According to SevenNet-0 (machine-learned potential), AgKOS3Zn3 (Cm) has a cell volume per atom of 20 Å³/atom.

According to MACE-MPA-0 (machine-learned potential), CuLaSe2 (Pmma) has a softest optical mode frequency at q = 0 (negative if unstable) of 18.36 cm^-1.

At the GGA-PBEsol level, AlNaTe2 (P-3m1) shows an elastic stiffness constant C13 of 17.21 GPa, an elastic stiffness constant C33 of 58.76 GPa, an elastic stiffness constant C44 of 17.01 GPa, a Poisson's ratio νH in the Hill approximation of 0.263, a polycrystalline longitudinal elastic wave velocity vl of 3.721 km/s and a transverse sound velocity vt of the polycrystalline aggregate of 2.112 km/s.

According to PET-OMat-S (machine-learned potential), RbY2TlS4 (P-6m2) has an incompressibility of 43 GPa.

According to PET-OMAD-S (machine-learned potential), P3STe2Y6 (C2/m) has a cell volume per atom of 24 Å³/atom.

At the DFT-LDA level, IrV (Pm-3m) shows a DOS near EF (about ±0.2 eV) of 2.018 states/eV per atom, an average vF of 2.858 10⁵ m/s, a DOS spin polarization near EF of 13.16 % and a largest local magnetic moment (spin contribution) of 0.689 μB.

According to LAK, Hf2Cu2Si2AsP (P4mm) has a formation enthalpy of -0.6 eV/atom.

According to GGA-PBEsol, Ru5Si4Ti (P4/mmm) has an elastic stiffness constant C33 of 471.0 GPa, an elastic stiffness constant C44 of 76.47 GPa, a Poisson's ratio νH in the Hill approximation of 0.320, a polycrystalline longitudinal elastic wave velocity vl of 6.859 km/s, a transverse sound velocity vt of the polycrystalline aggregate of 3.528 km/s and a Debye temperature from elastic constants of 504.5 K.

According to HSE, Al5La3Ni (P-62m) has a calculated VBM–CBM gap of 0.0 eV.

At the HSE level, AgNa2O2Rb (Pnnm) (in the RbNa2AuO2 lattice) shows a calculated VBM–CBM gap of 3.1 eV.

According to HLE16, Ca4BiTe2I (I4/mmm) has a hole conductivity effective mass (directional harmonic mean) of 0.623 mₑ.

At the SevenNet-0 (machine-learned potential) level, FeNiSi8 (Cmmm) shows a VRH shear modulus G of 20.01 GPa, a Hill Young's modulus EH of 56.03 GPa, a Poisson's ratio νH in the Hill approximation of 0.400, a polycrystalline longitudinal elastic wave velocity vl of 5.532 km/s, a transverse sound velocity vt of the polycrystalline aggregate of 2.260 km/s and a Debye temperature from elastic constants of 313.2 K.